Calculated properties

## adsorbate-free Ir(111), surface Ir atom (bonded to 9 Ir, and to C and Al of the adsorbate; 0.2 Å above the adsorbate-free surface's top heavy atom) beside intact adsorbed AlMeCl2, at a coverage of 0.98/nm²
PBEsol ΔSCF on r²SCAN+rVV10 geometries results
remark: its lab check passed, but had no case like this
core-level Ir 4f7/2 binding energy (from the Fermi level, calibrated to one measured line): 60.54 eV
core-level Ir 4f7/2 binding-energy shift (relative to the substrate's own line): -0.27 eV